DFT results

Compound & Symmetry & System & Theory & Remark & Result \\
\hline
Mo-doped Σ5 (210)[001] symmetric tilt grain boundary in fcc Cu & - & substitutional at Cu site, 7.0 solute atoms/nm² & PBEsol + Landauer transport & the same calculation in r2SCAN missed its lab check on pure metals' clean boundaries; may not be converged & excess specific resistance relative to the clean boundary 0.893 fΩ m²; area-normalized resistance 1.03 fΩ m²; electron reflection coefficient R (mean) 54.5 %; Landauer conductance per unit area 0.5282 ×10¹⁵ S/m² \\
Co(CO)$_{2}$* → Co(CO)* + CO* step on a mixed Al/Co-terminated CoAl(110) slab carrying 6.6 co-adsorbed CO per nm² beforehand & - & slab area 0.91 × 10⁻¹⁴ cm² per cell & rev-vdW-DF2 & this method missed its lab check on clean surfaces' barriers & E$_{a}$,rev (from separately adsorbed products) 0.66 eV; change in transition-state energy from the clean surface, with both energies relative to the gas 1.42 eV \\
polar orthorhombic (Pca21) Hf0.5Zr0.5O2 with Be on 3.12% of the cation sites and compensating vacancies on 1.56% of the O sites & - & (111) film at -2% biaxial strain, one quasi-random Zr16Hf15BeO63 cell, uniform polarization reversal with oxygen crossing the cation planes, through Pbcm & r2SCAN+rVV10 & not checked against measurements & ferroelectric switching energy barrier 124.4 meV per formula unit; relative energy of the reversed state (initial state = 0, dopants not redistributed) 5.4 meV per formula unit; switched charge density along c divided by two (P$_{s}$) 63.0 μC/cm2; out-of-plane component of the spontaneous polarization (P$_{s}$) 37.6 μC/cm2 \\
bare Ir(111) & - & ordered monolayer of the phosphonic acid C6H2F5O3P (R-PO(OH)2 → RPO3H* + ½ H2, R = pentafluorophenyl), 3.93 molecules per nm², 2 per cell & r2SCAN+rVV10 on rev-vdW-DF2 geometries & not checked against measurements & work function of the bare surface 5.64 eV \\
amorphous InZnO_x (In/Zn = 1/5) & - & Zn atom (bonded to 4 O; 3.78 Å from the defect) at an O vacancy (charge +2; the missing O was bonded to 1 In and 3 Zn; nearest metals Zn at 1.7 Å, Zn at 1.9 Å, Zn at 2.5 Å, In at 2.7 Å and Zn at 3.3 Å) & LAK on r2SCAN geometries & such values missed their lab check; a learned potential made the glass; includes a lasting rearrangement of the glass & QCC C_Q for Zn-67 -11.4 MHz \\
bare Al(111) & - & ordered monolayer of the thiol C11H24OS (R-SH → RS* + ½ H2, R = 11-hydroxyundecyl) & rev-vdW-DF2 & this kind of calculation missed its lab check & surface coverage that minimizes the energy per molecule (out of 3.63, 4.15 and 4.84) 3.63 molecules/nm² \\
ZrC & Fm-3m & in shear on (110) along [1-10], other stresses relaxed & RPBE & not checked against measurements; in r2SCAN an instability sets in before the peak & engineering shear strain γ$_{m}$ corresponding to the stress maximum 28 % \\
amorphous InGaO_x (In/Ga = 2/1) & - & In atom (bonded to 6 O at 2.12 to 2.63 Å), pristine, quenched model 3 & r2SCAN with semicore states & such values missed their lab check, which had only other elements; a learned potential made the glass & ¹¹⁵In quadrupolar coupling constant C_Q -216 MHz \\